Simulation summary

| formula | symmetry | case | theory | remark | result |
|---|---|---|---|---|---|
| intermediate in the aqueous cleavage of the Ge-Si bond of GeH2(SiH3)-SiH3 (a cluster model of SiGe) by water (helped by NH3) | - | 3 further explicit waters, etchant at 1 mol/L, direct path with no adduct; at this point: with the bond broken and a new group on the center | ωB97M-V/SMD//B3LYP-D4 | - | IAO partial charge of the central Ge 0.64 e; intrinsic atomic orbital (IAO) charge of the departing silicon -0.25 e; Ge–O Wiberg index for the newly created bond 0.72 |
| clean Si(001)-(2×1) surface | - | reaction BCl3(g) → BCl2* + Cl* (dissociative adsorption; the two halves go to neighbouring atoms of two dimers in one row) at whichever two nearby dimer atoms give the lowest path (bare Si and bare Si), 2.36 nm² surface cell | r²SCAN+rVV10 | a state with two lone dangling bonds may have a lower, spin-polarized form | d(B-Si) of the new bond, product 2.01 Å; d(Cl-Si) of the new bond, product 2.08 Å |
| MoAl4 intermetallic | Cm, monoclinic | r²SCAN geometry, c < a < b setting | r²SCAN + Boltzmann transport with a constant mean free path | this method missed its lab check; the mean Hall coefficient's sign depends on the scattering that is assumed; so anisotropic that a polycrystal's value can lie far from the mean | ordinary Hall coefficient R0 in the weak-field limit at 295 K, averaged over directions (negative for electron-like carriers) 5.54 ×10⁻¹⁰ m³/C |
| perovskite-structured BaTiO3 | - | (001) film clamped to the lattice of SrMoO3, space group Cm, pseudocubic axes a ≤ b | DFT-LDA | the same calculation in PBEsol on the r2SCAN+rVV10 structure missed its lab check | high-frequency dielectric constant along a 6.50; high-frequency dielectric constant along b 6.50; optical dielectric constant along the c axis 6.00 |
| gas-phase reaction SiMe3(NHEt) → SiMe3(NH2) + C2H4 | - | - | ωB97M(2)//PBE0-D3(BJ) | not checked against measurements | ΔrH(298 K) 66.9 kJ mol⁻¹ |
| interstitial H in amorphous In-Ga-Zn-O with an In:Ga:Zn atomic ratio of 2:3:1 | - | average for O sites with 1 In, 1 Ga and 1 Zn nearest neighbors | DFT (r2SCAN) | a learned potential made the glass; not checked against measurements | energy relative to the average O site, charge +1 -0.25 eV |
| La in place of Hf at the 180° domain wall on (010) in polar orthorhombic (Pca21) Hf0.5Zr0.5O2 | - | with the tetragonal pattern kept and the polar layers in register, cations ordered in planes that alternate along c, at +1% biaxial strain across the polar axis, charge -1, defect at (0, 0, 0) of the non-polar parent's cell, one defect per 53 Å² of wall | PBEsol on r²SCAN+rVV10 geometries | not checked against measurements; uncorrected for its images' field, which can attract the wall | binding energy of the defect to the domain wall, positive for attraction 0.155 eV; absolute domain-to-domain energy difference of the defect 0.001 eV |
| gas-phase ion-pair formation e⁻ + Zr(MeCp) → Zr⁺ + MeCp⁻ + e⁻ | - | - | r²SCAN-D4//ωB97X-D3(BJ) | not checked against measurements; a ground state's spin is unsure; an atom's spin-orbit lowering may be too small | Eth (thermochemical, 0 K) 9.05 eV |
| intermediate in the aqueous cleavage of the Si-C bond of Si(CH2SiH3)2(OH)-CH2SiH3 (a cluster model of SiC or SiCO) by HF2⁻ | - | 3 further explicit waters, etchant at 1 mol/L, associative path; at this point: adduct | B3LYP-D4/C-PCM | - | internuclear distance of the scissile Si–C bond to the leaving group 1.888 Å; Si–F bond distance (new bond) 1.907 Å; angle θ between the newly formed bond and the bond to the leaving group (LG) 88 degrees |
| *CO2 → *CO + *O on Ru(10-15) predosed with oxygen to 8.9 atoms nm⁻² | - | surface cell area 1.35 nm² | harmonic transition-state theory on optB88-vdW//rev-vdW-DF2 | the same calculation in rev-vdW-DF2 missed its lab check on clean surfaces' barriers; the layer rearranges into a higher form than its reference, and a lower one may exist; the barrier may be too high, as the path starts above the reactants' lowest state; the search may have missed a lower arrangement of the layer | lg(k_rev/s⁻¹) at 300 °C, site-normalised, unit coverages 6.5 |
| isolated neutral Mg–V diatomic system | - | energetically lowest electronic state obtained | scalar-relativistic r²SCAN | - | ε_HOMO(R = 1.6 Å) -3.18 eV; ε_HOMO(R = 1.8 Å) -2.87 eV; ε_HOMO(R = 2 Å) -2.69 eV; ε_HOMO(R = 2.2 Å) -3.62 eV; ε_HOMO(R = 2.4 Å) -3.65 eV; ε_HOMO(R = 2.6 Å) -3.57 eV |
| zinc-blende ZnSe | F-43m | Zr on Zn's site | DD-RSH-CAM | - | free-to-bound emission linewidth at 300 K (hole capture in charge state +1) 0.33 eV |
| reaction TiCp2* → Ti(Cp)* + (Cp)* on Al-terminated Al3Ti(110) | - | - | optB88-vdW//rev-vdW-DF2 | this method puts whole depositions too far uphill; a bond is so stretched that an adsorbate may be little more than its pieces | reaction energy E_rxn, non-interacting separate adsorbates -0.47 eV |
| solid-phase Si2I6 | - | molecular solid crystallizing in Pnma with 4 formula units in the primitive cell | r²SCAN+rVV10//rev-vdW-DF2 | the same calculation in rev-vdW-DF2 missed its lab check on differences between like compounds; melting and decomposition are ignored | common logarithm of the equilibrium vapor pressure in Pa at 25 °C -2.9; common logarithm of the equilibrium vapor pressure in Pa at 150 °C 2.4; common logarithm of the equilibrium vapor pressure in Pa at 200 °C 3.7; common logarithm of the equilibrium vapor pressure in Pa at 250 °C 4.7; sublimation point at 1 Torr 415 K |
| a-SiO2 (4.1 Si-CH3/nm²) | - | surface Si atom (bonded to 2 O and C, and to O of the adsorbate; 1.8 Å below the adsorbate-free surface's top heavy atom) beside reacted MeCHO (turned into C3H7O (with CH3 from the slab, on Si)), surface coverage 0.69 nm⁻² | r²SCAN ΔSCF on r²SCAN+rVV10 geometries | its lab check passed, but had no case like this; one small patch, and a learned potential made the glass; other products may be lower | Si 2p3/2 XPS binding energy referred to the vacuum level of the surface before adsorption and calibrated to a single measured peak 107.01 eV; Si 2p3/2 relative binding energy (substrate line set to zero) -1.08 eV; initial-state contribution to the Si 2p3/2 core-level shift relative to the substrate peak -0.97 eV; final-state relaxation term in BE(Si 2p3/2) − BE(substrate Si 2p3/2) -0.11 eV |
| gas-phase reaction LaCp2I → LaCp2 + I | - | - | PBE0-D3(BJ) | not checked against measurements | bond dissociation enthalpy at 298 K 387.1 kJ mol⁻¹; entropy of reaction at 298 K and 1 bar 106 J/(mol K) |
| WCl3 (tungsten chloride) | R-3, rhombohedral | - | rev-vdW-DF2 | not checked against measurements; has imaginary modes; open d shells are described poorly without a U | harmonic-phonon reaction enthalpy for formation from solid W and Cl2 gas (298 K, 1 bar) -0.936 eV/atom |
| single Li atom on freestanding pristine monolayer SnS2 in the 1T phase | - | adatom at its adsorption site, supercell with 48 sheet atoms | r²SCAN+rVV10 | the spin state depends on the k-mesh | ε_HOMO relative to E_vac on the atom's side -4.87 eV; E_LUMO vs. vacuum level on the side with the atom -4.76 eV |
| Hf(OMe)4 adsorbed on amorphous Si2N2O with 1.7 NH2, 3.4 OH and 3.4 NH per nm² | - | coverage 0.85 per nm², intact | r²SCAN+rVV10 | not checked against measurements; one small patch, and a learned potential made the glass; counts from the monomer, though the vapour can be largely dimers; the surface is metastable, as it has a lower form | adsorption energy E_ads (negative = exothermic) -1.57 eV |
| amorphous In-Ga-Zn oxide (In:Ga:Zn = 3:1:2) | - | In atom (bonded to 5 O; to 6 O without the defect; 2.06 Å from the defect) at an O vacancy (charge +2; the missing O was bonded to 2 In, 1 Ga and 1 Zn; nearest metals In at 2.1 Å, In at 2.3 Å, Ga at 2.4 Å, Zn at 2.9 Å and Ga at 3.3 Å) | HSE06 on r²SCAN geometries | such values missed their lab check, which had only other elements; a learned potential made the glass; includes a lasting rearrangement of the glass | ¹¹⁵In NMR quadrupolar coupling parameter C_Q 238 MHz |
| clean W(110) | - | reaction Hf(NEtMe)4 → Hf(NEtMe)3* + NEtMe* (Hf(NEtMe)4 = tetrakis(ethylmethylamido)hafnium) at a full inhibitor layer of (dimethylamino)trimethylsilane (bound by SiMe3(NMe2) → SiC5H14N* + ½ H2; 2.0 per nm²), A = 1.48 nm², P = 10 Pa | transition-state theory on optB88-vdW//r²SCAN+rVV10 | not checked against measurements; its electronic state is in doubt; the inhibitors move aside, over an unknown barrier; the product can fall back, so it assumes a further step that takes 1 s; with estimated vibrations | log10(r_net / s⁻¹) per site at 150 °C, competing reactions neglected -25.7; log10(r_net / s⁻¹) per site at 250 °C, competing reactions neglected -24.7; log10(r_net / s⁻¹) per site at 350 °C, competing reactions neglected -24.0 |
| bare Al(111) | - | surface Al atom (bonded to 2 Al, and to O and Mo of the adsorbate; 2.2 Å above the adsorbate-free surface's top heavy atom) beside the adsorbed product of the step MoO2Cl* → MoO2* + Cl* (earlier: MoO2Cl2 dissociates at its bond to Cl), coverage 0.91 per nm² | r²SCAN ΔSCF on r²SCAN+rVV10 geometries | its lab check passed, but had no case like this; the product may have lower forms | Al 2p3/2 binding energy (referenced to the Fermi level, calibrated to one measured line) 72.68 eV; Al 2p3/2 relative binding energy (substrate line set to zero) 0.03 eV; initial-state contribution to the Al 2p3/2 core-level shift relative to the substrate peak -0.14 eV; final-state relaxation term in BE(Al 2p3/2) − BE(substrate Al 2p3/2) 0.17 eV |
| interstitial O atom beneath the Rh(111) surface | - | 6 O adatoms per cell (10.6 nm⁻²), the most weakly bound one moved to its preferred site between 2.15 and 4.3 Å deep while the rest remain adsorbed | rev-vdW-DF2 | this method missed its lab check on pure metals | relative energy vs. surface O 2.21 eV |
| gaseous GaH2(NiPr2) | - | name: (diisopropylamido)dihydridogallium | ωB97M-V without VV10//ωB97X-D3(BJ) | not checked against measurements | rotationally averaged electronic polarisability in the static limit 17.0 Å3 |
| 180-degree domain wall lying in (010) in ferroelectric Pca21 HfO2 | - | with the tetragonal pattern reversed and the polar layers shifted by half a cell | r²SCAN+rVV10 | - | avg. Hf bond length, mid-domain 2.143 Å; mean Hf bond length at the domain wall 2.144 Å; average Hf bond length in the activated state for wall propagation 2.145 Å |
| InP (001) (clean, 2x4 mixed-dimer reconstruction) | - | reaction In(CH3)3(g) → In(CH3)2* + CH3* (dissociative adsorption; In(CH3)2 goes to the P atom and CH3 to the In atom) at the two atoms of one dimer (bare In and bare P), 2.77 nm² surface cell | rev-vdW-DF2//r²SCAN+rVV10 | not checked against measurements | pre-reaction adsorption energy, negative when bound -0.77 eV; reaction energy ΔE, separated reactants → product -1.17 eV |
| AlN(0001) with 0.75 ML NH2 + 0.25 ML NH3 on the surface Al atoms | - | reaction N-H* + Hf(NO3)4 → N-Hf(NO3)3* + HNO3, 1.00 nm² supercell | HSE06-D3(BJ)//r²SCAN+rVV10 | not checked against measurements; the polar slab has an unscreened field | E(separated products) − E(separated reactants) -0.46 eV |
| F on O's site in a stack of amorphous ZrO2 between Pt(111) electrodes | - | 2.4 Å from the electrode's outer plane at interface 1, at a site bonded to 1 Pt + 3 Zr, 9.9×10¹³ per cm² | DFT (PBEsol) | one site in one model; includes a wider rearrangement of the stack; another form of the defect shifts it differently; only its sign was checked against measurements | change in the barrier to electrons at the gate electrode (positive when the effective work function goes up) -0.01 eV |
| w-AlN:B with B at 4.17% of cation sites | - | Al46B2N48 SQS (one configuration), (0001) film strained biaxially by +3%, homogeneous +P to -P or reverse switching through the layered hexagonal structure | DFT (PBEsol) | not checked against measurements | switching barrier Eb 206.1 meV per formula unit; energy difference between the reversed and initial states at fixed dopant positions 0.0 meV per formula unit |
| HfAl intermetallic | Cmcm, orthorhombic | randomly distributed Al_Hf substitutional defects, Hf-site fraction 12%, overall site fraction 6.2/100, no phonons, direction-averaged | r²SCAN + Kubo-Greenwood on PBEsol geometries | not checked against measurements | residual resistivity ρ0 118 micro-ohm cm; ρ_res/c (c = defect concentration) 19 μΩ cm per % of sites |
| amorphous InGaZnO4 | - | O atom (bonded to 1 Ga and 3 Zn; 3.02 Å from the defect) at interstitial H (charge -1; as H on metal; nearest metals Zn at 1.6 Å, Ga at 1.8 Å, Ga at 2.7 Å, In at 3.1 Å and Ga at 3.3 Å) | LAK on r²SCAN geometries | such values missed their lab check; a learned potential made the glass; usually not the lowest form at this charge | ¹⁷O NMR quadrupolar coupling parameter C_Q -2.04 MHz |
| gas-phase reaction SF → S + F | - | - | a collision-limit estimate on ωB97M-V//PBE0-D3(BJ) | not checked against measurements | log10 k∞ (s⁻¹), upper bound, 200 °C -24.5; log10 k∞ (s⁻¹), upper bound, 300 °C -17.6; log10 k∞ (s⁻¹), upper bound, 400 °C -12.7 |